Simulation summary

At the r2SCAN meta-GGA level, F6MgSn2 [#14] shows an atomic volume of 17.4 Å³/atom.
At the r2SCAN+rVV10 level, Cl5In2KMn [#123] shows an atomic volume of 28.7 Å³/atom.
At the r2SCAN meta-GGA level, LiO6OsW [#102] shows an atomic volume of 10.9 Å³/atom.
At the r2SCAN meta-GGA level, EuVO3 [Pnma] shows an atomic volume of 11.3 Å³/atom.
According to DFT (PBE), Cs4TiSe4 [P42/nmc] has an atomic volume of 43.0 Å³/atom.
At the r2SCAN meta-GGA level, Bi3F2LiO4 [#8] (non-spin-polarized) shows an atomic volume of 15.5 Å³/atom.
At the r2SCAN+rVV10 level, Br5In4Na [#63] shows an atomic volume of 31.3 Å³/atom.
At the DFT (PBE) level, RbMgAs [P4/nmm] shows an atomic volume of 29.5 Å³/atom.